Simulation summary

non-crystalline In-Ga oxide of metal composition In:Ga = 1:2, O atom (bonded to 3 Ga at 1.86 to 1.91 Å), non-defective cell, melt-quench realization 3 by HSE06 on r2SCAN geometries (remark: such values missed their lab check; a learned potential made the glass) -> quadrupole coupling C_Q of ¹⁷O 4.56 MHz
amorphous 2:1:3 indium-gallium-zinc oxide, O atom (bonded to 1 In and 2 Zn; to 1 In and 3 Zn without the defect; 3.16 Å from the defect) at an O vacancy holding one H (charge -1; as H on metal; the missing O was bonded to 3 In and 1 Zn; nearest metals In at 2.0 Å, In at 2.1 Å, Zn at 2.4 Å, Zn at 3.2 Å and Zn at 3.2 Å) by r²SCAN (remark: such values missed their lab check; a learned potential made the glass; it may ionize in a larger cell; metals trap two of the electrons, and in HSE06 such forms are almost never as stable as charge +1; includes a lasting rearrangement of the glass) -> quadrupole coupling C_Q of ¹⁷O 2.01 MHz, field-gradient asymmetry η 0.74
non-crystalline Ga-Zn oxide of metal composition Ga:Zn = 5:1, O atom (bonded to 2 Ga and 1 Zn; 2.95 Å from the defect) at an O vacancy holding two H (charge 0; as two H on metals; the missing O was bonded to 3 Ga; nearest metals Ga at 1.8 Å, Ga at 2.1 Å, Ga at 2.2 Å, Ga at 3.1 Å and Zn at 3.4 Å) by LAK on r2SCAN geometries (remark: such values missed their lab check; a learned potential made the glass) -> quadrupole coupling C_Q of ¹⁷O 5.74 MHz
non-crystalline In-Zn oxide of metal composition In:Zn = 1:1, O atom (bonded to 2 In and 2 Zn; 3.66 Å from the defect) at an O vacancy with one H 2.3 Å away (charge -1; as H on metal; the missing O was bonded to 1 In and 3 Zn; the metals nearest to the vacant site are In at 1.9 Å, Zn at 2.0 Å, Zn at 2.2 Å, Zn at 2.2 Å and In at 3.0 Å) by LAK on r2SCAN geometries (remark: such values missed their lab check; a learned potential made the glass; it may ionize in a larger cell; metals trap two of the electrons, and in HSE06 such forms are almost never as stable as charge +1) -> quadrupole coupling C_Q of ¹⁷O 2.10 MHz
amorphous Ga2O3, O atom (bonded to 3 Ga; 2.64 Å from the defect) at an O vacancy (charge +2; the missing O was bonded to 3 Ga; nearest metals Ga at 1.6 Å, Ga at 2.5 Å, Ga at 2.7 Å, Ga at 3.2 Å and Ga at 3.3 Å) by HSE06 on r2SCAN geometries (remark: such values missed their lab check; a learned potential made the glass) -> quadrupole coupling C_Q of ¹⁷O 6.75 MHz
amorphous In-Ga-Zn oxide (In:Ga:Zn = 3:1:1), O atom (bonded to 2 In, 1 Ga and 1 Zn; to 1 In, 1 Ga and 1 Zn without the defect; 3.69 Å from the defect) at an O vacancy holding two H (charge 0; as two H on metals; the missing O was bonded to 1 In and 2 Ga; nearest metals Ga at 2.0 Å, Ga at 2.2 Å, In at 2.7 Å, In at 3.4 Å and In at 3.6 Å) by HSE06 on r2SCAN geometries (remark: such values missed their lab check; a learned potential made the glass) -> quadrupole coupling C_Q of ¹⁷O 4.31 MHz
amorphous In-Ga-Zn oxide (In:Ga:Zn = 3:2:1), O atom (bonded to 2 In and 1 Ga; 2.75 Å from the defect) at an O vacancy with one H 2.4 Å away (charge -1; as H on metal; the missing O was bonded to 1 In, 1 Ga and 2 Zn; the metals nearest to the vacant site are In at 1.7 Å, In at 1.9 Å, Ga at 2.5 Å, In at 2.5 Å and In at 3.4 Å) by HSE06 on r2SCAN geometries (remark: such values missed their lab check; a learned potential made the glass; it may ionize in a larger cell; metals trap two of the electrons, and in HSE06 such forms are almost never as stable as charge +1) -> quadrupole coupling C_Q of ¹⁷O 4.04 MHz
non-crystalline Ga-Zn oxide of metal composition Ga:Zn = 1:5, O atom (bonded to 1 Ga and 3 Zn; 2.61 Å from the defect) at an O vacancy (charge +2; the missing O was bonded to 5 Zn; nearest metals Zn at 2.3 Å, Zn at 2.3 Å, Zn at 2.4 Å, Zn at 2.6 Å and Zn at 2.7 Å) by HSE06 on r2SCAN geometries (remark: such values missed their lab check; a learned potential made the glass; includes a lasting rearrangement of the glass) -> quadrupole coupling C_Q of ¹⁷O -2.79 MHz
amorphous 1:4:1 indium-gallium-zinc oxide, O atom (bonded to 2 In and 1 Ga; 2.69 Å from the defect) at an O vacancy holding one H (charge -1; as H on metal; the missing O was bonded to 1 In and 2 Ga; nearest metals In at 1.7 Å, Ga at 1.9 Å, Ga at 1.9 Å, Ga at 3.2 Å and Ga at 3.6 Å) by HSE06 on r2SCAN geometries (remark: such values missed their lab check; a learned potential made the glass; metals trap two of the electrons, and in HSE06 such forms are almost never as stable as charge +1) -> quadrupole coupling C_Q of ¹⁷O 5.76 MHz
amorphous 4:1:1 indium-gallium-zinc oxide, O atom (bonded to 2 In and 1 Ga; 2.30 Å from the defect) at interstitial H (charge +1; as a hydroxyl; nearest metals Ga at 2.3 Å, Ga at 2.6 Å, In at 2.7 Å, Zn at 3.2 Å and In at 3.2 Å) by LAK on r2SCAN geometries (remark: such values missed their lab check; a learned potential made the glass) -> quadrupole coupling C_Q of ¹⁷O 4.78 MHz
In2O3 in the amorphous state, O atom (bonded to 3 In; to 4 In without the defect; 2.71 Å from the defect) at interstitial H (charge -1; as a hydroxyl; nearest metals In at 2.6 Å, In at 2.7 Å, In at 2.7 Å, In at 2.8 Å and In at 2.9 Å) by LAK on r2SCAN geometries (remark: such values missed their lab check; a learned potential made the glass; it may ionize in a larger cell; metals trap two of the electrons, and in HSE06 such forms are almost never as stable as charge +1; includes a lasting rearrangement of the glass) -> quadrupole coupling C_Q of ¹⁷O 4.29 MHz
amorphous Ga-Zn oxide (Ga:Zn = 2:1), O atom (bonded to 2 Ga and 1 Zn at 1.84 to 2.10 Å) (the lower in coupling of 2 such), defect-free, quenched sample 6 by r²SCAN (remark: such values missed their lab check; a learned potential made the glass) -> quadrupole coupling C_Q of ¹⁷O 4.02 MHz, field-gradient asymmetry η 0.58
amorphous In-Ga-Zn oxide (In:Ga:Zn = 2:1:1), O atom (bonded to 2 In, 1 Ga and 1 Zn at 1.95 to 2.30 Å) (the lower in coupling of 2 such), defect-free, quenched sample 8 by HSE06 on r2SCAN geometries (remark: such values missed their lab check; a learned potential made the glass; the sign means little, as η is near 1) -> quadrupole coupling C_Q of ¹⁷O -2.07 MHz
amorphous Ga-Zn oxide (Ga:Zn = 1:1), O atom (bonded to 3 Ga; 3.17 Å from the defect) at an O vacancy (charge 0; the missing O was bonded to 2 Ga and 1 Zn; nearest metals Zn at 1.4 Å, Ga at 1.7 Å, Ga at 3.0 Å, Ga at 3.1 Å and Ga at 3.4 Å) by r²SCAN (remark: such values missed their lab check; a learned potential made the glass) -> quadrupole coupling C_Q of ¹⁷O 5.74 MHz, field-gradient asymmetry η 0.32
amorphous In-Ga-Zn oxide (In:Ga:Zn = 1:2:1), O atom (bonded to 1 In, 2 Ga and 1 Zn; 3.61 Å from the defect) at interstitial H (charge -1; as H on metal; nearest metals Zn at 1.7 Å, Ga at 1.9 Å, Zn at 2.4 Å, Ga at 2.5 Å and In at 3.4 Å) by r²SCAN (remark: such values missed their lab check; a learned potential made the glass; usually not the lowest form at this charge) -> quadrupole coupling C_Q of ¹⁷O -2.44 MHz, field-gradient asymmetry η 0.55
non-crystalline In-Zn oxide of metal composition In:Zn = 1:5, O atom (bonded to 4 Zn; 2.96 Å from the defect) at interstitial H (charge -1; as a hydroxyl; nearest metals Zn at 2.4 Å, Zn at 2.4 Å, Zn at 2.5 Å, Zn at 2.6 Å and Zn at 2.6 Å) by LAK on r2SCAN geometries (remark: such values missed their lab check; a learned potential made the glass; it may ionize in a larger cell; metals trap two of the electrons, and in HSE06 such forms are almost never as stable as charge +1; includes a lasting rearrangement of the glass) -> quadrupole coupling C_Q of ¹⁷O -2.08 MHz
amorphous 5:1:3 indium-gallium-zinc oxide, O atom (bonded to 3 In; 2.94 Å from the defect) at an O vacancy with one H 2.5 Å away (charge -1; as H on metal; the missing O was bonded to 2 In, 1 Ga and 1 Zn; the metals nearest to the vacant site are In at 1.8 Å, In at 1.9 Å, In at 2.7 Å, In at 3.3 Å and Ga at 3.6 Å) by r²SCAN (remark: such values missed their lab check; a learned potential made the glass; it may ionize in a larger cell; metals trap two of the electrons, and in HSE06 such forms are almost never as stable as charge +1) -> quadrupole coupling C_Q of ¹⁷O 5.50 MHz, field-gradient asymmetry η 0.82
non-crystalline In-Ga oxide of metal composition In:Ga = 1:5, O atom (bonded to 2 In and 1 Ga; 3.34 Å from the defect) at an O vacancy holding one H (charge +1; as H on metal; the missing O was bonded to 1 In and 2 Ga; nearest metals Ga at 1.9 Å, Ga at 2.1 Å, In at 2.2 Å, Ga at 3.6 Å and Ga at 3.6 Å) by r²SCAN (remark: such values missed their lab check; a learned potential made the glass) -> quadrupole coupling C_Q of ¹⁷O 6.25 MHz, field-gradient asymmetry η 0.35
amorphous In-Ga-Zn oxide (In:Ga:Zn = 2:3:1), O atom (bonded to 1 In, 1 Ga and 2 Zn; 3.47 Å from the defect) at an O vacancy (charge +2; the missing O was bonded to 1 In, 2 Ga and 1 Zn; nearest metals Zn at 2.2 Å, Ga at 2.3 Å, Ga at 2.3 Å, In at 2.5 Å and Ga at 3.3 Å) by r²SCAN (remark: such values missed their lab check; a learned potential made the glass; includes a lasting rearrangement of the glass) -> quadrupole coupling C_Q of ¹⁷O -1.84 MHz, field-gradient asymmetry η 0.29
non-crystalline In-Zn oxide of metal composition In:Zn = 2:1, O atom (bonded to 3 In and 1 Zn; 3.56 Å from the defect) at an O vacancy (charge +2; the missing O was bonded to 4 In; nearest metals In at 2.4 Å, In at 2.4 Å, In at 2.7 Å, In at 2.9 Å and Zn at 3.6 Å) by LAK on r2SCAN geometries (remark: such values missed their lab check; a learned potential made the glass) -> quadrupole coupling C_Q of ¹⁷O 2.77 MHz
amorphous In-Zn oxide (In:Zn = 1:2), O atom (bonded to 1 In and 3 Zn; to 2 In and 2 Zn without the defect; 2.45 Å from the defect) at an O vacancy holding two H (charge +2; as one H on metal and a hydroxyl; the missing O was bonded to 1 In and 3 Zn; nearest metals Zn at 1.9 Å, Zn at 2.0 Å, In at 2.2 Å, Zn at 2.2 Å and Zn at 2.8 Å) by r²SCAN (remark: such values missed their lab check; a learned potential made the glass) -> quadrupole coupling C_Q of ¹⁷O -2.32 MHz, field-gradient asymmetry η 0.53
non-crystalline In-Ga oxide of metal composition In:Ga = 2:1, O atom (bonded to 4 In; 3.75 Å from the defect) at interstitial H (charge +1; as a hydroxyl; nearest metals In at 2.5 Å, Ga at 2.6 Å, In at 2.6 Å, Ga at 2.8 Å and In at 2.8 Å) by LAK on r2SCAN geometries (remark: such values missed their lab check; a learned potential made the glass) -> quadrupole coupling C_Q of ¹⁷O 1.77 MHz
non-crystalline In-Zn oxide of metal composition In:Zn = 5:1, O atom (bonded to 3 In and 1 Zn; 3.07 Å from the defect) at an O vacancy holding two H (charge 0; as two H on metals; the missing O was bonded to 3 In; nearest metals In at 1.8 Å, In at 2.2 Å, In at 2.3 Å, In at 3.1 Å and In at 3.3 Å) by HSE06 on r2SCAN geometries (remark: such values missed their lab check; a learned potential made the glass; includes a lasting rearrangement of the glass; the sign means little, as η is near 1) -> quadrupole coupling C_Q of ¹⁷O -3.04 MHz
non-crystalline Ga-Zn oxide of metal composition Ga:Zn = 1:2, O atom (bonded to 1 Ga and 2 Zn at 1.81 to 1.96 Å), non-defective cell, melt-quench realization 6 by r²SCAN (remark: such values missed their lab check; a learned potential made the glass) -> quadrupole coupling C_Q of ¹⁷O 3.66 MHz, field-gradient asymmetry η 0.81
amorphous In-Ga-Zn oxide (In:Ga:Zn = 5:1:6), O atom (bonded to 2 In and 2 Zn; to 1 In and 3 Zn without the defect; 2.29 Å from the defect) at an O vacancy with one H 2.7 Å away (charge -1; as H on metal; the missing O was bonded to 1 In and 3 Zn; the metals nearest to the vacant site are Zn at 1.6 Å, Zn at 1.8 Å, In at 2.0 Å, Zn at 2.2 Å and Zn at 3.1 Å) by HSE06 on r2SCAN geometries (remark: such values missed their lab check; a learned potential made the glass; it may ionize in a larger cell; metals trap two of the electrons, and in HSE06 such forms are almost never as stable as charge +1) -> quadrupole coupling C_Q of ¹⁷O 2.99 MHz
amorphous 1:3:6 indium-gallium-zinc oxide, O atom (of a hydroxyl; neighbours Zn at 1.96 Å (which has 4 O), Zn at 2.00 Å (4 O), Zn at 2.21 Å (4 O); H at 0.979 Å; 0.98 Å from the defect) at interstitial H (charge +1; as a hydroxyl; nearest metals Zn at 2.4 Å, Zn at 2.4 Å, Zn at 2.6 Å, Ga at 2.8 Å and Zn at 2.8 Å) by LAK on r2SCAN geometries (remark: such values missed their lab check; a learned potential made the glass; includes a lasting rearrangement of the glass) -> quadrupole coupling C_Q of ¹⁷O -5.45 MHz, field-gradient asymmetry η 0.42
amorphous InGaZnO4 quenched at 3 K/ps, O atom (bonded to 2 In, 1 Ga and 1 Zn at 1.96 to 2.47 Å), non-defective cell, melt-quench realization 6 by r²SCAN (remark: such values missed their lab check; a learned potential made the glass) -> quadrupole coupling C_Q of ¹⁷O 5.61 MHz, field-gradient asymmetry η 0.50
amorphous 1:1:2 indium-gallium-zinc oxide, O atom (bonded to 1 In, 1 Ga and 1 Zn; 3.72 Å from the defect) at an O vacancy (charge 0; the missing O was bonded to 2 In and 1 Ga; nearest metals Ga at 1.5 Å, In at 1.7 Å, In at 2.2 Å, Ga at 3.3 Å and Ga at 3.5 Å) by r²SCAN (remark: such values missed their lab check; a learned potential made the glass) -> quadrupole coupling C_Q of ¹⁷O 3.83 MHz, field-gradient asymmetry η 0.42